Simulation summary

compound	symmetry	method	result
C22H42	P-1, no. 2	r2SCAN+rVV10	distance to the convex hull 84 meV atom⁻¹; atomization energy per atom 4.31 eV/atom; density 1.07 g/cm3
PtBr2	P21/c, no. 14	r2SCAN+rVV10	Bader volume averaged over Pt sites 21.3 Å^3; Bader volume averaged over Br sites 29.6 Å^3